ilmenite CdSnO3 (R-3, no. 148), Lu on the Sn site (Lu_Sn), substituted fraction x = 1/8 by PET-OMat-S (machine-learned potential) → energy of substitution -3.6 eV